[r2SCAN] polar orthorhombic Hf₀.₂₅Zr₀.₇₅O₂ with Si substituting for 6.25% of the cations, all stresses relaxed to zero, one SQS model Zr₂₃Hf₇Si₂O₆₄, homogeneous (not domain-wall) switching with polar and spacer layers swapped (remark: not checked against measurements; a more distorted form of the stress-free polar phase is lower): energy barrier for polarization reversal = 13.8 meV per formula unit, energy difference between the reversed and initial states at fixed dopant positions = -6.5 meV per formula unit, spontaneous polarization Ps (half the switched charge along c) = 36.9 μC cm⁻²
[r2SCAN+rVV10] Mo(110) with no preadsorbed species, band of the rock of CH3 bonded to Mo and Si (the 2nd highest in wavenumber of 3 such; 2 modes per cell) at the reacting site after the step SiMe3(NMe2) → SiMe3* + NMe2*, 1.1 nm² surface cell (remark: not checked against measurements; the product may have lower forms): IR intensity per cell with the field normal to the surface = 0.3 km/mol
[r2SCAN] Ti substituting for Cu at the coincidence interface of Al-terminated θ-CuAl2(001) with Ti(0001), substitutional Cu site, distance to interface 2.1 Å, area per solute atom 1.08 nm², surface unit cell ratio 3:15, rotation angle 15°, Ti strain 0.1% and -3.6% (remark: not checked against measurements; an idealized interface, with no sites tried inside the Ti; the partner has distorted; the host has moments that may be an artifact; the interface was relaxed in a higher electronic state): ΔE_seg from a substitutional site in bulk CuAl₂ (negative = attractive) = -0.66 eV
[r2SCAN] amorphous 5:1:6 indium-gallium-zinc oxide, O vacancy holding one H (charge +1) (remark: not checked against measurements; a learned potential made the glass; with the core hole its sign may differ; some sites include a lasting rearrangement of the glass): O 1s initial-state core-level shift, 1σ across 21 sites, per-site mean over O within 4 Å of the defect, relative to the same atoms without the defect = 0.07 eV
[ωB97M(2) with measured sublimation enthalpies and rev-vdW-DF2's formation energy of the solid] reaction 1/2 [ScBr3]2(g) + 4 SiHCl3(g) → ScSi(s) + 3 SiBrCl3(g) + 1/2 H2(g) + 3 HCl(g) (remark: the same calculation in ωB97M-V missed its lab check): reaction enthalpy at 298 K = 3.64 eV
[DD-RSH-CAM] InAl₃As₄ (P-43m), Co dopant on an In site (Co_In), alloy with ordered site occupancies (remark: this method missed its lab check): most positive thermodynamically stable charge state = 0.00 e, lowest stable charge state q = -1 e
[RPBE on r2SCAN geometries] Ru2Al3 (I4/mmm), neutral Ru vacancy (remark: not checked against measurements): formation energy relative to bulk Ru = 2.33 eV
[DD-r2SCAN] HfZrO4 (Pc), C on O's site next to interstitial H, on the O site with 2 Hf + 1 Zr neighbours at a mean 2.11 Å, net spin 1 μB at charge 0 and 0 μB at charge -1, in a metastable form at charge -1 (remark: one charge is never the lowest (negative U); such values missed their lab check): PL band width W(0 K) for electron capture by the 0 state = 0.52 eV
[rev-vdW-DF2] RuOF₄(ads) on CH₃-precovered Ru(0001) with a CH₃ areal density of 5.9 × 10^14 cm⁻², supercell area of 1.02 nm² (remark: this method missed its lab check on clean surfaces): adsorption energy, with more negative values meaning stronger binding = -4.34 eV, weakening of adsorption relative to the clean surface (positive if weaker) = 0.27 eV
[LDA] P42/nmc tetragonal ZrO₂, Ga on 12.5% of cation sites, compensating O vacancies on 3.12% of O sites, epitaxial constraint: polar phase (111), biaxial strain 0%, orientation of lowest energy for this phase, 1 SQS, Zr₂₈Ga₄O₆₂ (remark: the same calculation in r2SCAN+rVV10 missed its lab check; the polar phase is strongly distorted; the tetragonal cell is distorted, and is tetragonal only on average): relative energy (polar Pca2_1 film = 0) = -41.0 meV per formula unit
[PBE0-D3(BJ) on r2SCAN+rVV10 geometries] SiO₂ glass with six Si atoms per OH group (represented by Si₃₆O₇₅H₆), reaction Si-O + H2S → Si-SH + H-O of one molecule with one Si-O bond, lowest-lying among such bonds considered (remark: the same calculation in r2SCAN+rVV10 missed its lab check on reaction energies; the glass is a bond-switching model): ΔEr with respect to the isolated gas molecule and the empty glass host (exothermic if < 0) = 0.10 eV
[HSE06] wurtzite AlN (P63mc), Be on Al's site next to C on N's site, charge -1, spin 1/2, about C3v symmetry, nucleus: N with 1 Be at 1.77 Å and 3 Al at 1.88 to 1.89 Å, 3.09 Å from the atom with the most spin, mean of 3 alike: ¹⁴N principal hyperfine coupling constant (smallest in magnitude) = 4.18 MHz, nitrogen-14 hyperfine interaction tensor eigenvalue with the middle absolute value = 4.22 MHz, principal ¹⁴N hyperfine coupling constant of largest magnitude = 9.35 MHz, part of the ¹⁴N hyperfine constant a_iso due to core-electron spin polarization = -1.50 MHz
[HSE06] 4H-SiC (P63mc), interstitial Au, 4H polytype, charge +2, spin 1/2, about Cs symmetry, nucleus: C with 4 Si at 1.86 to 1.89 Å, 2.85 Å from the atom with the most spin, mean of 2 alike: principal ¹³C hyperfine coupling constant of smallest magnitude = 5.86 MHz, ¹³C hyperfine tensor eigenvalue with the second-largest absolute value = 6.11 MHz, largest-magnitude principal component of the carbon-13 HFC tensor = 20.9 MHz, core spin-polarisation contribution to the ¹³C Fermi contact term = -5.44 MHz
[r2SCAN+rVV10] polar Pca2₁ HfO₂ containing Ho on 12.5% of cation sites together with compensating O-site vacancies on 3.12% of O sites, σ = 0, single SQS configuration, Hf₂₈Ho₄O₆₂: unit-cell volume per cation site = 33.86 Å^3, average polar distortion amplitude per anion, measured from the fluorite positions = 0.243 angstrom
[RPBE//rev-vdW-DF2] reaction Ir(MeCp)(cod)* → Ir(MeCp)* + cod* on Ir(111) precovered with 5.0 O per nm², 1.61 nm² cell, cod: 1,5-cyclooctadiene (remark: the barrier may be too high, as the path starts above the reactants' lowest state; DFT didn't follow the whole path): TS energy vs. gas-phase reactant = 3.24 eV
[ωB97M-V/SMD//B3LYP-D4] NH₃-assisted hydrolysis of the Si–Si bond in the silicon cluster model SiH(SiH₃)(OH)-SiH₃ in aqueous solution, explicit solvation by 3 further H2O, 1 mol dm⁻³ etchant, by an associative mechanism (remark: this method missed its lab check): gas-phase electronic component of the free-energy barrier at 25 °C = 45.3 kJ mol⁻¹, continuum solvation correction ΔΔG_solv to the free-energy barrier at 25 °C = -61.6 kJ mol⁻¹, ZPE part of the Gibbs barrier (25 °C) = 12.1 kJ mol⁻¹, thermal contribution to the activation enthalpy (excluding zero-point energy) at 25 °C = -2.8 kJ mol⁻¹, entropy correction (-TΔS) to the Gibbs activation energy at 25 °C = 58.8 kJ mol⁻¹
[r2SCAN+rVV10] EtSH adsorbed on bare rutile GeO2(110), coverage 0.93 per nm², intact: Q_Bader(adsorbate), net = 0.27 e, shift in the local vacuum level above the surface upon adsorption = -1.26 eV
[r2SCAN] a-InZnO (In:Zn = 2:1), O atom (bonded to 4 In; 2.48 Å from the defect) at an O vacancy (charge 0; the missing O was bonded to 3 In and 1 Zn; nearest metals In at 1.6 Å, Zn at 1.8 Å, In at 2.0 Å, In at 2.9 Å and In at 3.7 Å) (remark: such values missed their lab check; a learned potential made the glass; includes a lasting rearrangement of the glass): oxygen-17 quadrupolar coupling C_Q = -1.96 MHz, quadrupole asymmetry parameter η = 0.30
[DLPNO-CCSD(T)/CBS//B3LYP-D4 plus ωB97M-V/SMD solvation] solution-phase reaction S(O)₂(OH)(OOH) + SiH(SiH₃)₂(OSiH₃) → H₂SO₄ + Si(OH)(SiH₃)₂(OSiH₃) (solvent: water), 1 molar in pure water, molecules treated as undissociated, explicit solvent omitted (remark: checked against only a few measurements): ΔrG(25 °C) = -461.6 kJ mol⁻¹
[LAK on r2SCAN geometries] amorphous In-Ga-Zn oxide (In:Ga:Zn = 3:2:1), O atom (bonded to 1 In and 2 Ga; 2.50 Å from the defect) at an O vacancy holding one H (charge +1; as H on metal; the missing O was bonded to 1 In, 1 Ga and 1 Zn; nearest metals Ga at 1.8 Å, Zn at 1.9 Å, In at 2.3 Å, Ga at 3.2 Å and Ga at 3.5 Å) (remark: such values missed their lab check; a learned potential made the glass): oxygen-17 quadrupolar coupling C_Q = 5.22 MHz
[PBEsol on r2SCAN geometries] titanium disilicide (Cmcm), Ge interstitial defect (Geᵢ) (remark: not checked against measurements; it pushes an atom of Si off its site): heat of solution of Ge from bulk germanium = 4.65 eV
[PW6B95-D3(BJ)//ωB97X-D3(BJ)] the product complex of the gas-phase abstraction Zn(CH3)2 + NH2 → Zn(CH2)(CH3) + NH3, doublet (remark: not checked against measurements): H(298 K) − ΣH(free reactants, 298 K) = -55.6 kJ mol⁻¹
[HSE06] As on Si's site near the interface of SiO2 on Si(001) (model 3), 1.6 Å into the amorphous SiO2 from interface 2, at a site bonded to 4 O (remark: one site in one model; not converged with the cell's size; this method missed its lab check): Et − Ev (+1/0), Si = 0.52 eV, Ec − E(+1/0), Si = 0.60 eV, +1/0 trap level above the valence band edge of amorphous SiO₂ = 4.57 eV, energy from the +1/0 transition level up to the amorphous SiO₂ CBM = 2.90 eV
[r2SCAN molecular dynamics] fluorinated monoclinic ZrO₂(001) with 7.5 bridging F per nm², recoil ejection of O from the surface, outward normal impulse on the oxygen atom, bound to the surface via 3 zirconium neighbors and recessed 1.75 Å from the highest atom, 1.07 nm² simulation cell at 0 K (remark: not checked against measurements): recoil energy threshold = 11.9 eV, recoil-threshold to frozen-atom-removal energy ratio = 1.24
[PBEsol ΔSCF on r2SCAN+rVV10 geometries] OH-terminated α-cristobalite SiO₂(101) bearing 4.9 single Si–OH groups per square nanometer, O atom (in C10H10O3Sc; bonded to C and O; accepting an H bond from O; one of 2 alike) of the adsorbed product of the step O-Sc(C5H5)2* + O3 → O-Sc(C5H5)(C5H5O3)* (earlier: ScCp3 binds at O-H and loses Cp as CpH), at a coverage of 0.61/nm² (remark: its lab check passed, but had no case like this; the product may have lower forms; less sure, as electrons probably drifted into a level that the hole pulls down): O 1s binding energy (referenced to the vacuum level of the adsorbate-free surface, calibrated to one measured line) = 538.76 eV, O 1s BE shift from the substrate signal = 0.82 eV
[r2SCAN+rVV10] bare Ag(100) following oxygen adsorption, 9.0 × 10¹⁴ cm⁻² O added, 1.33 nm² supercell (remark: a rebuilt layer, which a real surface needn't reach): mean net atomic charge (Bader) before modification, surface Ag that gains 2 added O neighbors = 0.00 e, mean Bader charge of surface Ag bonded to 2 added O, after modification = 0.42 e, average initial length of the Ag–Ag back bonds left unbroken by the modification, for surface Ag atoms that bond to 2 added O = 2.879 angstrom, average length of the unbroken Ag–Ag back bonds after surface modification, for surface Ag atoms with 2 added O attached = 2.945 angstrom
[ωB97M-V//ωB97X-D3(BJ)] gas-phase dissociation Ge(hmds)2 → Ge(hmds) + hmds, hmds: bis(trimethylsilyl)amido (remark: not checked against measurements): BDE(0 K) = 3.60 eV
[TASK on r2SCAN geometries] In2O3 (Ia-3) with Hf on 1.56% of the In sites (4.8×10²⁰ cm⁻³), periodic array of neutral dopants, site beside 6 O, at the undoped r2SCAN lattice, site symmetry 2, no spin-orbit coupling (remark: not checked against measurements; another form is close in energy, and other methods may prefer it): EF − E_CBM of the pure host at equal electron concentration with a homogeneous compensating background charge = 0.761 eV
[LAK on r2SCAN geometries] Ga₂O₃ with an amorphous structure, Ga atom (bonded to 4 O; 3.83 Å from the defect) at interstitial H (charge +1; as a hydroxyl; nearest metals Ga at 2.4 Å, Ga at 2.7 Å, Ga at 3.1 Å, Ga at 3.3 Å and Ga at 3.3 Å) (remark: such values missed their lab check; a learned potential made the glass): ⁷¹Ga quadrupole coupling constant (C_Q) = -24.1 MHz
[r2SCAN + transition-state theory with a kT/h prefactor] a Si dangling bond (backed by two C and one N) near the interface of nitrided SiO2 on 4H-SiC(11-20), 0.6 Å into the 4H-SiC from interface 1, total charge 0, reaction: Si-H + NH3 → Si-NH2 + H2 (remark: one path at one site in one model; the bonds that change differ from those named; not checked against measurements): log10 of the forward rate constant (s⁻¹) from the ZPE-corrected barrier at 125 °C = 2.0, log10 of the forward rate constant (s⁻¹) from the ZPE-corrected barrier at 400 °C = 6.7, zero-point-corrected log10 of the reverse reaction rate in s⁻¹ at 125 °C = -9.0, zero-point-corrected log10 of the reverse reaction rate in s⁻¹ at 400 °C = 0.2
[r2SCAN] migration of Pt along a Σ3 [1-10](111) symmetric tilt grain boundary in fcc-Cu (remark: this method missed its lab check): activation energy for diffusion along [1-10] (including any defect formation energy) = 2.23 eV, activation energy for diffusion along [11-2] (including any defect formation energy) = 2.23 eV, activation energy difference relative to bulk diffusion, along the easiest direction = -0.08 eV, Ea,gb(min) − Ea,bulk + ΔE_seg = -0.06 eV
[DD-r2SCAN] alpha-alumina, As dopant on an O site (As_O), total spin moment of 1 μB in the +4 charge state and 0 μB in the +3 charge state (remark: it has rearranged away from the named sites; an unsure charge correction; such values missed their lab check): Eem^vert (e⁻ capture, initial q = +4) = 4.33 eV, vertical absorption energy for exciting an electron from the defect at charge +3 to the conduction band = 7.75 eV, vertical emission energy for radiative capture of a hole by the defect in charge state +3 = 2.40 eV, vertical optical ionization energy, hole to the valence band, initial charge state +4 = 5.82 eV